Computed values

Crystal	Symmetry	Case	Method	Remark	Result
cerium-doped wurtzite Zn0.67Mg0.33O (2.08% of the cation sites) with 2.08% compensating cation vacancies	-	zero stress, one Zn30Mg16CeO48 special quasirandom structure (SQS)	r2SCAN+rVV10	not checked against measurements	longitudinal bulk acoustic wave velocity along the c axis, open circuit 6.69 km/s
a-InGaZnO4 obtained at a quenching rate of 270 K ps⁻¹	-	In atom (bonded to 4 O; to 6 O without the defect; 3.01 Å from the defect) at interstitial H (charge +1; as a hydroxyl; nearest metals Ga at 2.4 Å, Ga at 2.6 Å, In at 2.7 Å, In at 2.8 Å and Ga at 2.9 Å)	HSE06 on r2SCAN geometries	such values missed their lab check, which had only other elements; a learned potential made the glass	¹¹⁵In nuclear quadrupole coupling constant (C_Q) 276 MHz
InSb-I	-	Al interstitial (Al_i)	DD-RSH-CAM + a hydrogenic model with r2SCAN's band mass	an unsure finite-size correction; a lower state may be missing; spin-orbit coupling matters here, and is left out; this method missed its lab check	E(0/+) - E_VBM 0.44 eV; E_CBM - E(0/+) 0.00 eV
(2×2)-O_fcc/Ir(111) at θ_O = 0.25	-	C atom (bonded to H and 2 C, and to Ir of the surface) of intact adsorbed acetylacetone (enol), surface coverage 0.98 nm⁻²	r2SCAN ΔSCF on r2SCAN+rVV10 geometries	its lab check passed, but had no case like this; a bond of the surface opens	C 1s BE (vs. EF, one-point calibration to experiment) 283.33 eV
a-HfO2 with a surface OH coverage of 6.7 per nm²	-	inhibitor layer of (dimethylamino)trimethylsilane (bound by SiMe3(NMe2) + H* → SiC3H9* + C2H7N), 1.19 nm² supercell	r2SCAN+rVV10	this method missed its lab check on layers' densities and losses; one patch of a glass that a learned potential made; sensitive to the site	stepwise reaction energy per added molecule for a coverage increase from 0 to 0.8 molecules/nm² -1.02 eV; stepwise reaction energy per added molecule for a coverage increase from 0.8 to 1.7 molecules/nm² -1.04 eV; stepwise reaction energy per added molecule for a coverage increase from 1.7 to 2.5 molecules/nm² -0.73 eV; stepwise reaction energy per added molecule for a coverage increase from 2.5 to 3.3 molecules/nm² -0.46 eV
TaSi2	P6222	Ti on Ta's site at the stacking fault on (0001), R = 1/6[2-1-10]	PBEsol on r2SCAN geometries	not checked against measurements	ΔE_seg (site adjacent to the fault plane, nearest position, negative = segregation favored) 0.180 eV; segregation energy at the lowest-energy site near the fault (negative = bound) 0.044 eV
gas-phase dissociation EtC≡CEt → CH3CH2CC + C2H5	-	parent molecule: 3-hexyne	PBE0-D3(BJ)//ωB97X-D3(BJ)	not checked against measurements	bond dissociation energy at 0 K 5.29 eV
single Cu interstitial in low-density amorphous SiO2	-	most stable site in each amorphous cell, cell-averaged	PBEsol on r2SCAN geometries	not checked against measurements; the glass is a bond-switching model	E(-/+) - E_VBM 3.91 eV
the gas-phase reaction RhCp(CO)(SMe2) → RhCp(CO) + Me2S	-	-	CCSD(T)//PBE0-D3(BJ)	not checked against measurements; a ground state's spin is unsure	bond dissociation energy at 298 K (as an enthalpy) 180.1 kJ/mol
alpha-quartz SiO2	-	Pb replacing Si (Pb_Si), net magnetization 1 μB (q = -1), 0 μB (q = -2)	HISS	such values missed their lab check	vertical photoluminescence energy for electron capture at charge -1 1.34 eV; vertical absorption energy for exciting an electron from the defect at charge -2 to the conduction band 5.36 eV; vertical photoluminescence energy for hole capture at charge -2 3.61 eV; E_abs for hole photoemission to the valence band from q = -1 (vertical) 7.63 eV
Si3N4(0001) (β phase, NH2: 6.0 nm⁻², NH: 6.0 nm⁻²)	-	C atom (bonded to 3 F and C; C-F 1.32 to 1.36 Å, C-C 1.55 Å) of intact adsorbed hexafluoroacetylacetone (enol), surface coverage 0.67 nm⁻²	r2SCAN on r2SCAN+rVV10 geometries	at best metastable, as a reacted form is lower; less sure, as electrons probably drifted into a level that the hole pulls down	final-state partial charge on C from Bader analysis, including the charge of the core hole 0.90 e; Bader electron gain ΔN of the adsorbate in response to core ionization (overestimates the transferred charge) 0.17
WCl5 on AlN(0001), top Al atoms three-quarters NH2-terminated and one-quarter NH3-terminated	-	undissociated, 1.00 molecules/nm²	rev-vdW-DF2//r2SCAN+rVV10	not checked against measurements; the slab has an unscreened polarization field; a bond of the surface opens	adsorption energy (negative if bound) -0.73 eV
PbZrO3 with the ilmenite structure	-	stress σ = 0	PBEsol	not checked against measurements; the ilmenite-type cell's phonons weren't tested	E − E_perovskite 227.5 meV per formula unit
reaction Rh(C2H4)2(Cp)* → Rh(C2H4)(Cp)* + C2H4* on Al/Rh-terminated RhAl(110)	-	-	optB88-vdW//rev-vdW-DF2	the same calculation in rev-vdW-DF2 missed its lab check; only an estimate, as no saddle converged	reaction barrier measured from the adsorbed reactant 1.42 eV; saddle-point energy with respect to the gaseous reactant 0.57 eV
Cu_2 cluster adsorbed on Ta(110)	-	most stable cluster geometry obtained, surface reaction not included	RPBE	the same calculation in r2SCAN+rVV10 missed its lab check	Eb/n relative to isolated adatoms (positive = attractive) 0.02 eV; E_detach (one atom to an isolated adatom) 0.03 eV; energy per atom relative to the bulk metal -0.24 eV; per-atom atomization energy of the supported cluster, to free atoms and the bare surface 3.27 eV
clean ruthenium (0001) surface	-	reaction Hf(NMe2)4 → C8H23HfN4* + H* (by C-H scission; Hf(NMe2)4 = tetrakis(dimethylamido)hafnium) at a full inhibitor layer of methanesulfonic acid (bound by MeSO3H → CH3SO3* + ½ H2; 5.7 per nm²), less one molecule per cell,, 1.57 nm² supercell	optB88-vdW//r2SCAN+rVV10	not checked against measurements; the inhibitors move aside, over an unknown barrier	ΔETS (vs. separated reactants) -0.75 eV; activation energy Ea referenced to the adsorbed state 0.82 eV; ΔE‡ shift of the TS level by the inhibitor (inhibited − uninhibited, best site on each) 1.98 eV